First-principles data

Compound; Space group; System; Method; Remark; Result; experimental value
cubic Ti5Pt3; Im-3m, no. 229; -; HSE06; doubtful: it includes the strain energy of another functional's geometry; formation enthalpy -0.76 eV per atom; -
monoclinic CuCdI3; C2/m, no. 12; -; rVV10; -; "mass density 5.485 g/cm^3; mean nearest-neighbour (NN) spacing 2.756 Å; lattice parameter a 18.67 Å; b 4.328 Å; lattice parameter c 8.550 Å; conventional unit-cell parameter β 102.6 °"; -
triclinic Zn2GeSiSbAs3; P1, no. 1; -; HSE06; -; formation enthalpy -0.19 eV per atom; -
tetragonal BaZrO3; I4/mcm, no. 140; [110]–[001] shear strain: +3%; PBE0; -; calculated band gap 5.36 eV; unstrained BaZrO3 (cubic perovskite, Pm-3m): band gap 5.3 eV